Computed values

1. Eu2BN2Br in R-3m, No. 166: PBEsol PBEsol bandgap without the f bands for the valence state in the Hubbard-I approximation 2.5 eV